Computed values

We ran DFT-r2SCAN on Ag₃In₈Sr₃ (Immm) and found that its states at the Fermi level per eV per atom of its element (Sr 4d) is 0.33, its states at the Fermi level per eV per atom of its element (Ag 4d) is 0.037, its states at the Fermi level per eV per atom of its element (In 5s) is 0.039 and its states at the Fermi level per eV per atom of its element (In 5p) is 0.27.

We ran DFT-r2SCAN on N₆Sc₂TaTi₃ (C2/m) and found that its states at the Fermi level per eV per atom of its element (Sc 3d) is 0.20, its states at the Fermi level per eV per atom of its element (Ti 3d) is 0.75, its states at the Fermi level per eV per atom of its element (Ta 5d) is 0.44 and its states at the Fermi level per eV per atom of its element (N 2p) is 0.089.

When BaGaPd₂Sb (P4/nmm) is calculated with DFT-r2SCAN, the states at the Fermi level per eV per atom of its element (Ba 5d) is 0.58, the states at the Fermi level per eV per atom of its element (Pd 4d) is 0.35, the states at the Fermi level per eV per atom of its element (Ga 4s) is 0.042, the states at the Fermi level per eV per atom of its element (Ga 4p) is 0.55, the states at the Fermi level per eV per atom of its element (Sb 5s) is 0.043 and the states at the Fermi level per eV per atom of its element (Sb 5p) is 0.74.

We ran r²SCAN+U on MnO₄Sb (Cm) and found that its states at the Fermi level per eV per atom of its element (Mn 3d) is 0.15, its states at the Fermi level per eV per atom of its element (Sb 5s) is 0.001, its states at the Fermi level per eV per atom of its element (Sb 5p) is 0.003 and its states at the Fermi level per eV per atom of its element (O 2p) is 0.031.

When PdTe₂Y₆ (Pnma) is calculated with r²SCAN+rVV10, the states at the Fermi level per eV per atom of its element (Y 4d) is 0.78, the states at the Fermi level per eV per atom of its element (Pd 4d) is 0.14, the states at the Fermi level per eV per atom of its element (Te 5s) is 0.011 and the states at the Fermi level per eV per atom of its element (Te 5p) is 0.055.

We ran DFT-r2SCAN on MgZr3As4 (Cmmm) and found that its states at the Fermi level per eV per atom of its element (Zr 4d) is 0.85, its states at the Fermi level per eV per atom of its element (As 4s) is 0.007 and its states at the Fermi level per eV per atom of its element (As 4p) is 0.12.

When FePtV₂ (P4/mmm) is calculated with DFT-r2SCAN, the states at the Fermi level per eV per atom of its element (V 3d) is 1.05, the states at the Fermi level per eV per atom of its element (Fe 3d) is 0.60 and the states at the Fermi level per eV per atom of its element (Pt 5d) is 0.25.

We ran DFT-r2SCAN on NbPV (P6̄2m) and found that its states at the Fermi level per eV per atom of its element (Nb 4d) is 0.29, its states at the Fermi level per eV per atom of its element (V 3d) is 0.73 and its states at the Fermi level per eV per atom of its element (P 3p) is 0.058.